Calculated properties

| compound | symmetry | system | theory | remark | result |
|---|---|---|---|---|---|
| a-InGaZnO (In:Ga:Zn = 3:1:1) | - | O atom (bonded to 2 In and 1 Zn; 2.44 Å from the defect) at interstitial H (charge -1; as a hydroxyl; nearest metals In at 2.4 Å, In at 2.7 Å, In at 2.7 Å, In at 3.0 Å and Ga at 3.2 Å) | r²SCAN | not checked against measurements; a learned potential made the glass; the structure isn't a minimum in HSE06; it may ionize in a larger cell; metals trap two of the electrons, and in HSE06 such forms are almost never as stable as charge +1; without the cell's charged background, about 0.2 eV higher per unit of positive charge; with the core hole its sign may differ | initial-state O 1s binding-energy shift (relative to its element's mean in the defect-free film) -0.72 eV; initial-state O 1s binding-energy shift (relative to the same atom without the defect) -0.02 eV |
| CH3OH(ads) → CH3(ads) + OH(ads) on Cp-precovered Ru(0001) (1.3 (Cp) per nm²) | - | 1.59 nm² of surface per periodic cell | r²SCAN+rVV10//rev-vdW-DF2 | not checked against measurements | reaction energy (each species adsorbed separately) -1.09 eV |
| polar orthorhombic (Pca21) HfO2 with Al on 3.12% of the cation sites and H on 1.56% of the anion sites | - | zero stress, single Hf31AlO63H SQS, homogeneous polarization switching via the tetragonal phase | r²SCAN+rVV10 | not checked against measurements; the tetragonal structure is distorted | switching barrier 79.0 meV per formula unit; energy of the reversed state relative to the start, with the dopants left in place 15.9 meV per formula unit; spontaneous polarization (half the charge switched along c) 51.9 μC/cm² |
| rutile GeO2 (P42/mnm) doped with Sb on 2.08% of the Ge sites (7.5×10²⁰ cm⁻³) | - | periodic charge-neutral doping, pristine r2SCAN lattice constants, SOC not included | LAK on r²SCAN geometries | the same calculation in HSE06 missed its lab check | calculated change in the band gap (undoped host with as many electrons in jellium) 0.003 eV; rise of the absorption edge (undoped host with as many electrons in jellium) 1.027 eV; optical effective mass (undoped host with as many electrons in jellium) 0.415 m_e; unscreened plasma energy (undoped host with as many electrons in jellium) 1.57 eV |
| [Mn(C10H12N2O8)(H2O)]2− in water | - | pentagonal bipyramidal, sextet, ligand bound by 2 amine N and 4 carboxyl O; ligand, in any protonation state: ethylenediaminetetraacetate | ωB97M-V/SMD//B3LYP-D4 with no outer waters | - | HOMO energy -8.108 eV; LUMO energy (may be a diffuse state) 0.845 eV; continuum solvation energy -762.3 kJ/mol; dipole moment (about the center of mass) 10.89 D |
| cyclo[C(CH3)N(CH3)SiHN(CH3)]* + * → cyclo[C(CH3)N(CH3)SiN(CH3)]* + H* on Ni/Si-terminated NiSi(010), Miller indices referred to axes with b < a < c | - | - | harmonic transition-state theory on rev-vdW-DF2 | this method missed its lab check on barriers | log10 of the forward rate constant in s⁻¹ (200 °C) 4.8; log10 of the forward rate constant in s⁻¹ (300 °C) 6.2; log10 of the forward rate constant in s⁻¹ (400 °C) 7.3; log10 of the backward rate constant in s⁻¹ (300 °C, per site at unit coverages) 6.9 |
| germanium-doped InSb (F-43m) with a dopant concentration of 4.5×10²⁰ atoms/cm³ (3.12% of the indium replaced) | - | periodic doping, neutral charge state, lattice vectors held at pristine r2SCAN+rVV10 values, SOC off | HSE06 on r²SCAN geometries | this method missed its lab check; the sampled k-points may miss some valleys | rise of the absorption edge (undoped host with as many electrons in jellium) 1.028 eV; optical effective mass (undoped host with as many electrons in jellium) 0.176 m_e; unscreened plasma energy (undoped host with as many electrons in jellium) 1.88 eV |
| uncovered (110) surface of TiO2 with the rutile structure | - | ordered monolayer of the phosphonic acid C7H9O3P (R-PO(OH)2 → RPO3H* + H*, R = benzyl, H* on a surface anion), grafting density 3.49 molecules/nm², 2 per simulation cell | optB88-vdW on rev-vdW-DF2 geometries | this kind of calculation missed its lab check; sensitive to the slab's thickness; such changes were mostly too negative; protons moved, so the layer isn't quite the equation's product | change in work function on coating (the step in the vacuum level, with no band bending) -1.50 eV |
| alpha-aluminum(III) oxide | - | beryllium at the aluminum position, charge +1, spin 1, about C1 symmetry, nucleus: Al with 6 O at 1.83 to 1.99 Å, 1.87 Å from the atom with the most spin | PBEsol on HSE06 geometries | the isotropic part lacks core polarization | isotropic ²⁷Al hyperfine coupling a -10.6 MHz; axial ²⁷Al hyperfine coupling b (A∥ = a + 2b) 0.46 MHz |
| Ta diffusion along the coincidence interface of Rh(111) with Si-terminated 3C-SiC(111) | - | 4:3 heterointerface supercell, azimuthal angle 30°, misfit strain of 0.7% and 0.7% accommodated in SiC | r²SCAN | this method missed its lab check; an idealized interface | migration barrier of the pair of substitutional Ta and a vacancy on Rh sites (along [-101]) 2.08 eV; migration barrier of the pair of substitutional Ta and a vacancy on Rh sites (along [1-21]) 2.08 eV |
| Hf0.25Zr0.75O2 + 3.12 at.% Si (cation basis), orthorhombic Pbca, antipolar | - | relaxed lattice parameters and positions (zero stress), one Zr24Hf7SiO64 SQS, no configurational averaging | LDA | not checked against measurements | energy relative to the polar Pca21 phase -1.4 meV per formula unit |
| SiH3I* → SiH3* + I* on the Si-terminated Mo5Si3(110) surface | - | - | rev-vdW-DF2 | not checked against measurements | reaction energy (each species adsorbed separately) -1.22 eV |
| hexagonal niobium disilicide | P6222, hexagonal | bound P–vacancy pair, with the vacancy on the Si site,, P coordinated by 5 Nb and 7 Si | r²SCAN | rough, from a coarse k-mesh | relaxation volume -1.4 Å³ |
| La2Hf2O7 in the amorphous state | - | reaction Hf-O + NH3 → Hf-NH2 + H-O of one molecule with one Hf-O bond, one site chosen for a low-lying TS, bond length 2.03 Å, attacked Hf neighbors: 6 O, leaving O neighbors: 1 Hf + 3 La, angles to the bond: 87°, 95°, 96° | rev-vdW-DF2 on r²SCAN+rVV10 geometries | the same calculation in r2SCAN+rVV10 missed its lab check on reaction energies; a learned potential made the glass; other bonds change too; the search is unsure in glasses with a metal; the attacked bond doesn't fully break | reaction energy (from the free gas and the empty glass, negative if favourable) 0.52 eV |
| transition state of the gas-phase oxidative addition TaHCp2 + GeH4 → TaH2(GeH3)Cp2 | - | on the triplet potential energy surface, elementary step 1 of 2 | ωB97X-D3(BJ) | - | magnitude of the imaginary frequency 251 cm-1; total Hirshfeld charge on the first reactant's atoms -0.02 e; net spin population on the first reactant's atoms 1.82 |
| gaseous GaMe(OEt) | - | name: ethoxo(methyl)gallium | binary-encounter-Bethe (BEB) theory on Hartree-Fock orbitals with an ωB97M-V threshold | this method missed its lab check | peak total electron-impact ionization cross section 12.9 Å² |
| post-reactive complex in the gas-phase abstraction reaction of MoOCl3 with SiCl3 to give MoOCl2 and SiCl4 | - | triplet multiplicity | r²SCAN-D4//ωB97X-D3(BJ) | not checked against measurements | enthalpy at 298 K relative to the separated reactants -106.8 kJ/mol |
| SiC | P63mc | O on Si's site at the quadruple Shockley stacking fault (4,4) on (0001), 4H polytype, Zhdanov numbers counted towards the Si face, charge 0 | r²SCAN (VASP) | - | Bader charge of O (on the site nearest the fault plane) -0.7 e; shortest O-C distance (on the site nearest the fault plane) 1.609 Å; displacement of O off its site (on the site nearest the fault plane) 0.38 Å; Bader charge of O (far from the fault) -0.7 e; shortest O-C distance (far from the fault) 1.609 Å; displacement of O off its site (far from the fault) 0.38 Å |
| bilayer of WSiGeN4 (N-Si-N-W-N-Ge-N from the bottom) on MoSi2N4 in AbBcBbA CaAbAaC stacking | - | stacking order: bottom → top, anions: uppercase, in-plane lattices: strained to match | HSE06 on r²SCAN+rVV10 geometries | not checked against measurements | calculated band gap 1.67 eV |
| amorphous In-Ga mixed oxide with a molar In-to-Ga ratio of 2:1 | - | O atom (neighbours Ga at 1.87 Å (which has 4 O), Ga at 1.95 Å (4 O), Ga at 1.97 Å (5 O), In at 2.44 Å (6 O)), defect-free, melt-quenched sample 7, broadened by 1 eV, energy scale aligned to the experimental peak of ZnO | LAK with a full core hole on r²SCAN geometries | such values missed their lab check; a learned potential made the glass | onset of the O K-edge absorption (where the cross-section reaches 0.25 Mb) 532.90 eV; centroid of the O K-edge absorption (over 528 to 548 eV) 538.76 eV; peak energy of the O K-edge absorption (1st of 2 peaks) 535.3 eV; peak energy of the O K-edge absorption (2nd of 2 peaks) 538.8 eV |
| wurtzite AlN | P63mc | Ti on Al's site, charge 0, spin 1/2, about Cs symmetry, nucleus: N with 3 Al at 1.87 to 1.90 Å and 1 Ti at 1.96 Å, 1.96 Å from the atom with the most spin | r²SCAN on HSE06 geometries | - | quadrupole coupling eQVzz/h of ¹⁴N -0.78 MHz; net spin on the atom (in its Voronoi cell) 0.000 electrons |
| amorphous SiO2 with 2.1 OSiMe3 and 2.1 OH per nm² | - | Hf atom (bonded to 4 Cl, and to 2 O of the surface) of intact adsorbed HfCl4, coverage 0.69 per nm² | PBEsol ΔSCF on r²SCAN+rVV10 geometries | its lab check passed, but had no case like this; one small patch, and a learned potential made the glass; the surface is metastable, as it has a lower form; its calibration, in a metal, may not carry over; less sure for a transition metal in a compound | core-level Hf 4f7/2 binding energy (from the vacuum level of the adsorbate-free surface, calibrated to one measured line) 21.70 eV |
| Be-doped wurtzite ZnO with Be on 8.33% of cation sites | - | (0001) layer under equibiaxial strain of +3%, one Zn44Be4O48 special quasi-random cell, domain-wall-free polarity inversion through the h-BN-like layered structure | r²SCAN+rVV10 | - | mean travel of the anions relative to the cations 1.035 Å; effective charge of an anion over its travel -2.08 e |
| short-circuited Zr(0001)/wurtzite Ga0.67Sc0.33N(0001)/Zr(0001) capacitor | - | 8 cation planes thick, ordered alloy with zigzag chains of the rarer cation, hcp Zr strained to fit the film, single domain, at the interface that the polarization points toward | r²SCAN+rVV10 | not checked against measurements; an interface reacted; the film reconstructed here | Bader charge of the nearer half of the electrode 21.91 e/nm²; mean Bader charge of the film's outermost N -1.90 e |
| Si(111), each top Si atom capped by one H, after adsorption of 2.6 HCl nm⁻² | - | reaction HCl(g) → HCl(surface, split or whole), simulation cell with a 1.15 nm² cross-section parallel to the surface | r²SCAN+rVV10 | this method missed its lab check on metals; a rebuilt layer, which a real surface needn't reach | mean reaction energy (from zero up to this coverage) -0.67 eV |
| amorphous In-Zn oxide (In:Zn = 5:1) | - | Zn atom (bonded to 3 O and 1 H; to 4 O without the defect; 1.85 Å from the defect) at an O vacancy holding one H (charge +1; as H on metal; the missing O was bonded to 1 In and 2 Zn; nearest metals Zn at 1.8 Å, Zn at 1.9 Å, In at 2.0 Å, In at 3.2 Å and In at 3.7 Å) | r²SCAN | not checked against measurements; a learned potential made the glass; without the cell's charged background, about 0.2 eV higher per unit of positive charge; with the core hole its sign may differ | initial-state Zn 1s binding-energy shift (relative to its element's mean in the defect-free film) 0.56 eV; initial-state Zn 1s binding-energy shift (relative to the same atom without the defect) 0.52 eV |
| pristine bixbyite In2O3(111) | - | etch step *OH + *OH → *O + H2O(g) (H2O forming from OH and a neighbouring OH; once the site has reacted with 2 HF), computational cell spanning 1.78 nm² in the surface plane | rev-vdW-DF2//r²SCAN+rVV10 | not checked against measurements; the initial surface may have a lower form; the product is barely a minimum | reaction energy (to the adsorbed products, before desorption) 1.35 eV |
| model 4 of SiO2 on polar 4H-SiC surfaces | - | O atom (bonded to 1 H at 0.97 Å and 2 Si at 1.76 to 1.87 Å; bonded to the added H; 1.0 Å into the amorphous SiO2 from the interface at the Si face (0001) of 4H-SiC) at a regular C-C bond with added 2 H (charge +2; 0.1 Å into the 4H-SiC from the interface at the Si face (0001) of 4H-SiC) in a stack | r²SCAN ΔSCF on HSE06 geometries | atoms' shifts narrowly missed their lab check; one small model of the interface; a bond of the stack has broken; the named bond stays whole, and another breaks | core-level O 1s binding-energy shift (relative to the mean line inside the amorphous SiO2 without the defect) 3.32 eV |
| O vacancy with 2 neighboring O replaced by 2 N, near the a-HfO2/a-InGaZn4O7 interface | - | distance from interface 1 into the amorphous InGaZn4O7: 0.6 Å | HISS | one site in one model; involves a charge at which two N have bonded as N2 or its anion; the defect moves or rebonds away from this site; includes a wider rearrangement of the stack; an unsure charge correction; the same calculation in HSE06 missed its lab check | transition level above valence band of amorphous InGaZn4O7 (+6/+2) 2.18 eV |
| an intermediate of the gas-phase ligand exchange Nb(CH3O)5 + SiH3N(CH3)2 → Nb(N(CH3)2)(CH3O)4 + SiH3OCH3 | - | singlet, with both the old and the new bonds | ωB97X-D3(BJ) | - | Si-O distance (bond that the reaction forms) 1.94 Å; Si-O Mayer bond order (bond that the reaction forms) 0.48 |
| Ir_i in amorphous MgSiO3 | - | net charge 0, mean of per-cell minimum-energy sites | r²SCAN | not checked against measurements; a learned potential made the glass; the glass settled further in some cells | solution energy (against bulk Ir) 3.92 eV; solution energy (against a free Ir atom) -3.18 eV |
| MFM capacitor at 0 V (ferroelectric: tetragonal P4mm BaTiO3 (001), both electrodes: Pt (001)) | - | 17 cation planes thick, ending in TiO2, fcc Pt strained to fit the film, abrupt single-domain model, with Sn in place of all the outermost cations at its top interface, polarized toward the top interface, at the interface that the polarization points away from | r²SCAN+rVV10 | not checked against measurements | areal density of contacts from the film's O to the electrode's Pt 12.7 per nm²; shortest length of contacts from the film's O to the electrode's Pt 2.10 Å; mean length of contacts from the film's O to the electrode's Pt 2.10 Å; areal density of contacts from the film's Ti to the electrode's Pt 25.4 per nm²; shortest length of contacts from the film's Ti to the electrode's Pt 2.95 Å; mean length of contacts from the film's Ti to the electrode's Pt 2.95 Å |